Computed values

| Formula | Symmetry | Method | Atomic volume [Å³ per atom] |
|---|---|---|---|
| Sc4P3S | Cmmm | HSE06 | 18.4 |